The reaction Ge-Se + HBr → Ge-Br + H-Se of one molecule with one Ge-Se bond in non-crystalline GeSe₂ (minimum encountered when sampling such bonds) was studied in r2SCAN+rVV10 (remark: barely checked against measurements; a learned potential made the glass; probably about 0.2 eV too low, to judge by coupled cluster on molecules), where its energy of the activated complex relative to the free gas and the bare glass equals 0.16 eV.
The reaction O-InMe(dmp)* + H2O → O-In(OH)(dmp)* + CH4 (co-reactant's ligand exchange; following O-H* + InMe2(dmp) → O-InMe(dmp)* + CH4; the grafted In is bonded to one O and one OH of the surface; dmp = 3-dimethylaminopropyl) on hydroxylated bixbyite In2O3(111), with 3.4 bridging OH per nm² (1.78 nm² cell) was studied in HSE06-D3(BJ)//r2SCAN+rVV10 (remark: not checked against measurements), where its adsorption energy before reaction (negative if bound) equals -1.08 eV, its overall reaction energy, from separated reactants to separated products equals -0.52 eV, its E(separated products, best site found) − E(separated reactants) equals -0.84 eV, its reaction energy ΔE, separated reactants → adsorbed products (before desorption) equals -0.77 eV and its product desorption energy equals 0.25 eV.
Within HISS, a defect pair of a N vacancy and an O atom occupying a N lattice site in beta-Si₃N₄ in No. 176 (at N sites with 3 Si neighbors (average 1.73 Å) and 3 Si neighbors (average 1.74 Å), spin moment 0 μB in the 0 charge state and 1 μB in the -1 charge state, with the 0 charge state in a metastable structure) (remark: from an extrapolated curve; such barriers missed their lab check, and real ones can be far lower) is found to have a ΔEb for electron capture, q = 0 (classical, from potential energy curves along the configuration coordinate) of 0.58 eV.
A defect pair of interstitial Na and a B atom occupying a Si lattice site in quartz (SiO₂) in No. 154 (charge +1, spin 1/2, about C1 symmetry, nucleus: Na with 6 O at 2.20 to 2.62 Å, part of the defect, 2.26 Å from the atom with the most spin) was studied in PBEsol on HSE06 geometries (remark: not fully relaxed; the isotropic part lacks core polarization), where its a_iso(²³Na) equals -4.67 MHz and its axial component (A∥ − A_iso)/2 of the sodium-23 hyperfine tensor equals 0.86 MHz.
Si-H bond cleavage in SiH(SiH₃)F-H (Si cluster model) by aqueous F⁻ (with 3 extra explicit water molecules and 1 M etchant, via an associative route) was studied in ωB97M-V/SMD//B3LYP-D4 (remark: this method missed its lab check), where its reactant complex (RC) electronic energy relative to infinitely separated reactants equals -27.5 kJ/mol, its adduct-intermediate electronic energy measured from the reactants at infinite separation equals -69.5 kJ/mol, its electronic energy change from the separated reactants to the second transition state, in which the Si–H bond is cleaved and H is transferred equals 39.2 kJ/mol and its electronic energy ΔE of the product complex referenced to the free reactants equals -125.9 kJ/mol.
A Ga atom (neighbours O at 1.77, 1.78 and 1.78 Å; nearest metal Ga at 3.05 Å; 2.4 Å from the defect) at an O vacancy (charge +2; the missing O was bonded to 1 In, 1 Ga and 1 Zn; nearest metals In at 2.1 Å, Ga at 2.4 Å, Zn at 2.7 Å, Ga at 3.6 Å and Ga at 3.7 Å) in a-InGaZnO₄ model prepared by cooling at 3 K/ps was studied in r2SCAN ΔSCF (remark: not checked against measurements; a learned potential made the glass; includes a lasting rearrangement of the glass; without the cell's charged background, about 0.2 eV higher per unit of positive charge), where its Ga 2p XPS binding energy shift vs. the mean over Ga atoms in the defect-free film equals 1.56 eV.
SiH3Cl adsorbed on Si-terminated CoSi2(111) precovered with 3.4 (EtCp) per nm² (1.49 nm² cell) was studied in r2SCAN+rVV10//rev-vdW-DF2 (remark: the same calculation in rev-vdW-DF2 missed its lab check on clean surfaces; the layer has a lower arrangement that the search missed), where its ΔE_ads (negative for stable adsorption) equals -0.35 eV.
the reactant complex (RC) of the protolysis In(CH₃)₂(NH₂)(g) + NH₃(g) → In(CH₃)(NH₂)₂(g) + CH₄(g) (singlet state) was studied in ωB97X-D3(BJ), where its distance between the H and C atoms that become bonded in the reaction equals 3.48 angstrom and its hydrogen-carbon bond order from Mayer analysis for the bond that the reaction forms equals 0.00.
Within hybrid DFT (HSE06), Mg on Hf's site next to N on O's site in HfO2 in Pca21 (charge +2, spin 1/2, on the O site with 3 Hf at a mean 2.10 Å, about C1 symmetry, nucleus: Hf with 7 O at 2.08 to 2.28 Å, 3.02 Å from the atom with the most spin) (remark: the electron may be partly the host's own; the isotropic part lacks core polarization) is found to have an A_iso(¹⁷⁷Hf) of 32.0 MHz and a dipolar ¹⁷⁷Hf hyperfine coupling constant T (A∥ = a_iso + 2T) of 3.11 MHz.
the reaction Al(CH3CH(CH2)CH3)3* → Al(CH3CH(CH2)CH3)2* + CH3CH(CH2)CH3* on Al/Ni-terminated NiAl(110) precovered with 1.2 iPr-dad per nm² (1.64 nm² cell, iPr-dad: 1,4-diisopropyl-1,4-diazabutadiene) was studied in RPBE//rev-vdW-DF2 (remark: the reactant is unbound in this method, so this means little), where its activation energy from the adsorbed reactant equals 1.19 eV.
an excess sulfur atom in a-TiN (mean of cells, lowest-energy site at occupancy 0.5, equilibrated with ideal spin-triplet S₂ gas) was studied in PBEsol on rescaled r2SCAN geometries (remark: not checked against measurements; a site's energy may be too low, if the glass itself settled; a most stable site has a host atom moved to another place, and a lower one may have been missed; a learned potential made the glass), where its base-10 logarithm of the gas pressure in bar at 25 °C equals -99.3, its base-10 logarithm of the gas pressure in bar at 100 °C equals -77.3 and its base-10 logarithm of the gas pressure in bar at 400 °C equals -38.5.
Within one-shot HSE06 on r2SCAN+rVV10 orbitals and geometries, an unsupported (110) slab of rutile TiO₂ (space group P42/mnm) containing 6 cation layers (2×1 cell, bare, doped with 1 N for O and 1 F for O per 38 Å² cell, dopants in the outermost cation layer) (remark: not checked against measurements) is found to have a nitrogen dissolution energy (HF + NH₃ in, H₂O out) of 1.083 eV per N.
the first intermediate in the aqueous cleavage of the Al-N bond of Al(OH)2(H2O)-NHAl(OH)2(H2O) (a cluster model of AlN) by oxalic acid (3 further explicit waters, etchant at 1 mol/L, a path on which the metal first binds the new group; at this point: with the bond whole and a new group other than water on the metal) was studied in ωB97M-V/SMD//B3LYP-D4, where its Al-N Wiberg bond order (bond to the leaving group) equals 0.43, its partial charge on the central Al from IAO population analysis equals 1.45 e and its intrinsic atomic orbital (IAO) charge of the departing nitrogen equals -1.04 e.
Within transition-state theory on rev-vdW-DF2 on r2SCAN+rVV10 geometries, one He atom in non-crystalline Sc₂O₃ (remark: not checked against measurements; a learned potential made the glass; uncertain by an order of magnitude or more; a real film may be far more permeable; in some cells a lower path may be missing) is found to have a log10 permeability in mol/(m s Pa) at 25 °C (dilute-gas limit, median of 5 cells) of -43.8, a log10 permeability in mol/(m s Pa) at 200 °C (dilute-gas limit, median of 5 cells) of -32.6 and a log10 permeability in mol/(m s Pa) at 400 °C (dilute-gas limit, median of 5 cells) of -27.0.
An O atom (bonded to 4 Zn; 2.14 Å from the defect) at interstitial H (charge -1; as H on metal; nearest metals Zn at 1.5 Å, Zn at 1.8 Å, Zn at 2.1 Å, Zn at 2.7 Å and Zn at 3.1 Å) in amorphous In-Zn oxide (In:Zn = 1:3) was studied in LAK on r2SCAN geometries (remark: such values missed their lab check; a learned potential made the glass; usually not the lowest form at this charge), where its ¹⁷O quadrupole coupling C_Q (eQV_zz/h) equals -1.92 MHz.
PF2 adsorbed on Rh(100) was studied in rev-vdW-DF2, where its net QTAIM charge on the adsorbate equals -0.10 e, its work function change upon adsorption at one adsorbate per 1.16 nm² equals 0.35 eV and its maximum harmonic vibrational wavenumber of the adsorbate equals 720 cm-1.